Computed values

Q: What does LDA give for polar orthorhombic (Pca21) HfO2 with Gd on 6.25% of the cation sites and Nb on 6.25% of the cation sites (stress-free, one quasi-random Hf28Gd2Nb2O64 cell, uniform polarization reversal with the polar and spacer layers swapping roles) (remark: not checked against measurements; another path to the same state is lower)?
A: The transition-state energy for polarization switching, relative to the initial polar state is 124.5 meV per formula unit.

Task: estimate the r2SCAN+rVV10 result for a wurtzite-type Al0.67Sc0.33N(0001) capacitor with Ti-terminated TiN(111) electrodes at zero bias (8 cation planes thick, ordered alloy with zigzag chains of the rarer cation, rock-salt TiN strained to fit the film, abrupt single-domain model, with 1 N added for each outermost cation at its top interface, at the bottom electrode) (remark: this method missed its lab check; the electrode is strained by up to 5.6%; an electrode reconstructed; includes any change in the interface's bonding).
Answer: n-type SBH difference between polarization states (away from minus toward the electrode) -0.99 eV, electron barrier change ΔΦ_n upon switching, scaled to the thick-film limit (polarization away from the electrode minus toward it) -0.95 eV and effective screening length -0.040 Å

Task: estimate the r2SCAN+rVV10 result for the reaction Ru(tmm)(CO)3 → Ru(tmm)(CO)2* + CO* (Ru(tmm)(CO)3 = tricarbonyl(trimethylenemethane)ruthenium) at a full inhibitor layer of HCOOH (bound by HCOOH → CHO2* + ½ H2; 7.6 per nm²), less one molecule per cell, on bare Ru(0001) slab (slab cell with a surface area of 1.57 nm²) (remark: not checked against measurements; the inhibitors move aside, over an unknown barrier; the top may be a constrained point on the way into the layer).
Answer: apparent barrier (transition state vs. separated reactants) -0.12 eV and inhibitor-induced shift in transition-state energy (inhibited minus uninhibited surface, each at its best site) 3.82 eV

Task: estimate the DD-RSH-CAM result for a Ru_i center in anatase titanium dioxide in I41/amd (remark: a lower state may be missing; the guest may have taken a host atom's site; this method missed its lab check on levels).
Answer: zero-phonon transition energy for electron capture by the q = +5 defect 2.59 eV, relaxation energy for electron capture in charge state +5 0.84 eV, mean energy of the phonons coupled to electron capture by a center of charge +5 87 meV, Huang–Rhys factor S (lower bound, electron capture, q = +5) 9.7, classical barrier for electron capture by multiphonon emission at a center of charge +5 0.91 eV and PL peak position for radiative electron capture by the +5 charge state 1.75 eV

Q: What does RPA+rSE@PBEsol//r2SCAN+rVV10 give for acetic acid adsorbed on Si(100)-(2×1), with one H on each dimer atom (molecularly adsorbed at 0.85 per nm²) (remark: not checked against measurements; at best metastable, as a reacted form is lower in r2SCAN+rVV10)?
A: The E_ads (negative for stable adsorption) is -0.38 eV.

Q: What does HISS give for an interstitial O2 molecule in a-InGaZnO of composition In:Ga:Zn = 4:1:1 (ε_F at the CBM, chemical potential taken from O2 gas) (remark: a learned potential made the glass; not checked against measurements, and a related check on crystals missed; without dispersion)?
A: The s.d. of the q = 0 defect formation energy (DFE) among sites next to voids is 0.31 eV, the s.d. of the q = -1 defect formation energy (DFE) among sites next to voids is 0.36 eV and the s.d. of the q = -2 defect formation energy (DFE) among sites next to voids is 0.35 eV.

Task: estimate the rev-vdW-DF2 result for CH3NC(CH3)(O)NCH3* decomposition to Me-amd* and O* over Rh(111) (Me-amd: N,N'-dimethylacetamidinate) (remark: this method missed its lab check).
Answer: intrinsic activation energy of the surface step, from the adsorbed reactant 0.49 eV

Q: What does transition-state theory on HSE06-D3(BJ)//r2SCAN+rVV10 give for the reaction Ge-H* + SiHCl3 → Ge-SiHCl2* + HCl on Si0.5Ge0.5(100)-2×1 surface with one hydrogen atom bonded to each end of every dimer (supercell area 1.22 nm², p_gas = 10 Pa) (remark: r2SCAN+rVV10 missed its lab check on sticking probabilities; an upper limit; one random arrangement of the alloy; other bonds change too; with estimated vibrations)?
A: The lg(k/s⁻¹) for the reaction starting from the adsorbed state, 250 °C is -4.1.

Q: What does r²SCAN give for an O atom (bonded to 1 Ga and 2 Zn; 3.46 Å from the defect) at interstitial H (charge +1; as a hydroxyl; nearest metals Ga at 2.4 Å, Ga at 2.6 Å, Zn at 2.6 Å, Zn at 2.9 Å and Ga at 3.0 Å) in low-density a-InGaZnO4 (ρ = 5.53 g/cm³) (remark: such values missed their lab check; a learned potential made the glass)?
A: The oxygen-17 quadrupolar coupling C_Q is 3.27 MHz and the asymmetry parameter η of the electric field gradient tensor is 0.43.

Q: What does ωB97M-V//ωB97X-D3(BJ) give for the dissociation of TeO(OH)⁺ into TeO and OH⁺ in the gas phase (remark: not checked against measurements)?
A: The E_diss at 0 K is 6.93 eV.

Q: What does PBE0-D3(BJ)//ωB97X-D3(BJ) give for F-atom loss on electron ionization of gaseous MoSF3 (products: MoSF2⁺ + F + 2 e⁻) (remark: not checked against measurements)?
A: The reaction threshold energy from thermochemistry at 0 K is 13.54 eV.

Task: estimate the r2SCAN-D4//ωB97X-D3(BJ) result for the gas-phase dissociative ionization e⁻ + IrCp(CO)(PMe3) → Ir(CO)(PMe3) + Cp⁺ + 2 e⁻ (remark: not checked against measurements).
Answer: reaction threshold energy from thermochemistry at 0 K 12.11 eV

Q: What does PBEsol on r2SCAN geometries give for interstitially incorporated Ru in amorphous In2O3 (average of the lowest-energy sites of the cells) (remark: not checked against measurements; a learned potential made the glass; charge or spin leaves the guest in some cells; an electronic state is unsure; a charge between them is left out, as it didn't stay on the guest; inside a band)?
A: The (4+/0) level relative to the valence band maximum is 0.93 eV.

Task: estimate the HSE result for a F_i center in alpha-gallium nitride.
Answer: nearest-neighbour F–N distance, charge state +1 1.47 Å and nearest-neighbour F–Ga distance, charge state -1 1.98 Å

Task: estimate the r2SCAN + T-matrix and Boltzmann transport result for a vacancy on N's site in β-Si3N4 in P63/m (6h N site, charge +1, no free-carrier scattering, 1e20 defects/cm³, averaged over directions) (remark: this method missed its lab check on dopants that give free carriers; the defect's scattering is probably a little low; this method makes the pure crystal's conductivity far too high; a lower structure may have been missed; this charge state may not be the stable one).
Answer: phonon thermal conductivity k_ph at 300 K for a Casimir length of 20 nm 18.3 W m⁻¹ K⁻¹, phonon thermal conductivity k_ph at 300 K for a Casimir length of 100 nm 34.4 W m⁻¹ K⁻¹ and phonon thermal conductivity k_ph at 300 K for a Casimir length of 1000 nm 56.7 W m⁻¹ K⁻¹

Task: estimate the detailed balance with unit sticking on RPBE//rev-vdW-DF2 result for Al(CH3)BrCl adsorbed on the Al-terminated Al3Ti(110) surface (remark: the same calculation in rev-vdW-DF2 missed its lab check on binding energies).
Answer: log₁₀ of the desorption rate coefficient in s⁻¹ at 200 °C 7.7, log₁₀ of the desorption rate coefficient in s⁻¹ at 300 °C 9.3 and log₁₀ of the desorption rate coefficient in s⁻¹ at 400 °C 10.4

Q: What does r²SCAN give for wurtzite Al0.75Sc0.25N in which Ca replaces 18.8% of the cations and 6.25% of the N sites are left vacant for charge compensation (single-domain, fully relaxed Al27Sc12Ca9N45 supercell, one special quasi-random structure) (remark: not checked against measurements)?
A: The piezoelectric stress coefficient e33 is 2.57 C/m², the piezoelectric stress coefficient e31 is -0.46 C/m², the piezoelectric stress coefficient e15 is -0.22 C/m² and the effective e31 of a clamped film is -2.29 C/m².

Q: What does DD-RSH-CAM give for Hf on Ta's site in ferroelectric LiTaO3 in R3c (remark: spin-orbit coupling matters here, and is left out; less sure for a partly filled d or f shell; this method missed its lab check)?
A: The (3+/1-) level relative to the valence band maximum is 1.89 eV and the (3+/1-) level's depth below the conduction band minimum is 4.74 eV.

Task: estimate the RPBE//rev-vdW-DF2 result for Ni(C2H5)Cl* on Al/Ni-terminated NiAl(110) (remark: the same calculation in rev-vdW-DF2 missed its lab check).
Answer: E_f (vs. Ni(s), CH4(g), HCl(g), H2(g)) 1.46 eV

Q: What does GGA-PBEsol give for cubic Sc3SnB in Pm-3m (crystal structure from r2SCAN)?
A: The ρ₀λ product (constant mean free path approximation) is 52.5 ×10⁻¹⁶ Ω m².

Task: estimate the HSE result for a Ge_P center in zinc blende aluminum phosphide in F-43m.
Answer: nearest-neighbour Ge–Al distance, charge state +1 2.46 Å, Ge off-site displacement, q = +1 0.11 Å, nearest-neighbour Ge–Al distance, charge state 0 2.41 Å and Ge off-site displacement, q = 0 0.10 Å

Task: estimate the ωB97M-V//r2SCAN+rVV10 result for the etch reaction MgF2(s) + HI(g) → MgFI(g) + HF(g) of MgF2 in its bulk form in P42/mnm (remark: only r2SCAN+rVV10 has a lab check's verdict).
Answer: overall reaction energy per atom removed 3.89 eV

Task: estimate the B2GP-PLYP-D3(BJ)//ωB97X-D3(BJ) result for the gas-phase dissociative ionization e⁻ + TaHF3 → TaHF2⁺ + F + 2 e⁻ (remark: not checked against measurements).
Answer: reaction threshold energy from thermochemistry at 0 K 14.12 eV

Q: What does transition-state theory on r2SCAN+rVV10 give for one Xe atom in amorphous SiOCN containing 11 atomic percent hydrogen (modeled as Si40O40N18C10H14) (at the diffusion bottleneck of one supercell, ring containing 11 Si, 2 C, 2 N and 7 O, centred 2.32 Å from the nearest atom of the undistorted network, closest approach Xe···H 2.56 Å) (remark: not checked against measurements; the glass is a bond-switching model; may hold only below about 10^4 Pa; uncertain by an order of magnitude or more; a real film may be far more permeable)?
A: The decadic logarithm of the gas permeability coefficient in mol·m⁻¹·s⁻¹·Pa⁻¹ for that cell at infinite dilution and 25 °C is -32.8.

Task: estimate the r2SCAN+rVV10 result for a slab model of the tetragonal HfO2 (101) surface (P42/nmc, free-standing, 3 cation layers) ((a, b, c) = (3.6, 3.6, 5.2) Å for indexing, 2:1 F-for-O exchange on both faces, 4 O replaced per face per 45 Å² cell) (remark: not checked against measurements; it may have no barrier to the lower form; only metastable).
Answer: d_1,2 (cation layers numbered from the surface, mean of both surfaces) 2.958 Å

Q: What does B3LYP-D4/C-PCM with no outer waters give for the [VOF5]²⁻ anion in water (octahedral structure, 2S + 1 = 1)?
A: The E_ZPE is 33.5 kJ mol⁻¹ and the ligancy of V is 6.

Task: estimate the RPBE result for the fcc Cu Σ19(331)[1-10] STGB containing a solute C atom (1.11 nm² per solute atom) (remark: only its sign in r2SCAN was checked against measurements).
Answer: Rice-Wang ΔW_sep per solute, most favorable free-surface site on either side of the fracture (< 0 embrittling) 0.21 eV

Q: What does rev-vdW-DF2 on r2SCAN+rVV10 geometries give for one Re adatom on a free-standing one-layer h-BN sheet with a single B vacancy whose 3 rim atoms are O in place of the host atoms (remark: the same calculation in r2SCAN+rVV10 missed its lab check; the top is a crossing of two electronic states)?
A: The E_TS for penetration vs. adatom on the pristine sheet is 1.46 eV.

Q: What does PBE0-D3(BJ)//ωB97X-D3(BJ) give for the gas-phase dissociative ionization e⁻ + Br2 → Br⁺ + Br + 2 e⁻ (parent molecule: bromine)?
A: The reaction threshold energy from thermochemistry at 0 K is 13.72 eV.

Task: estimate the r2SCAN on HSE06 geometries result for interstitial Au in α-quartz SiO2 in P3221 (charge +2, spin 1/2, about C2 symmetry, nucleus: O with 2 Si at 1.70 Å and 1 Au at 2.04 Å, 2.04 Å from the atom with the most spin, mean of 2 alike).
Answer: nuclear quadrupole coupling constant of ¹⁷O 6.83 MHz and Voronoi spin population of the atom 0.074 electrons

Task: estimate the LDA result for double-layer MoSi2N4 with no interlayer rotation and AbBcBbA BcCaCcB stacking order (sites labeled bottom to top, uppercase for anions, carriers induced equally by top and bottom gates, Fermi-Dirac occupations at 300 K, frozen geometry) (remark: not checked against measurements; rough if the carriers fill a light pocket).
Answer: Fermi level position with respect to the VBM for 3×10¹³ holes/cm² -58 meV, Fermi level position with respect to the VBM for 1×10¹³ holes/cm² -7 meV, Fermi level position with respect to the VBM for 0.3×10¹³ holes/cm² 33 meV, E_F − E_CBM at an electron doping of 0.3×10¹³ cm⁻² -25 meV, E_F − E_CBM at an electron doping of 1×10¹³ cm⁻² 9 meV and E_F − E_CBM at an electron doping of 3×10¹³ cm⁻² 47 meV

Q: What does rev-vdW-DF2 give for a single H atom adsorbed on free-standing pentagonal PdS2 monolayer (remark: such values missed their lab check)?
A: The (1+/0) level relative to the valence band maximum is 0.30 eV, the (1+/0) level's depth below the conduction band minimum is 1.00 eV, the ε(+1/0) vs. vacuum is -5.48 eV, the (0/1-) level relative to the valence band maximum is 0.90 eV, the (0/1-) level's depth below the conduction band minimum is 0.40 eV and the ε(0/-1) vs. vacuum is -4.88 eV.